Computed values

1. tetragonal ordered Hf0.5Ti0.5O2 (I-4m2): r²SCAN calculated E_g 2.69 eV [experiment: Hf0.5Ti0.5O2 (orthorhombic, Pbcn): optical gap = 3.42 eV (film, annealed, indirect allowed transition, XPS Hf:Ti 0.38:0.62, optical absorption)]
2. Mg3CdO4 (Pm-3m), +2% biaxial strain in the (110) plane: HSE06 calculated E_g 2.51 eV
3. monoclinic In2Al5PAs6 (Cm): HSE06@PBE calculated E_g 1.92 eV
4. rhombohedral Sc2InGa2N5 (R-3m): LDA calculated E_g 0.88 eV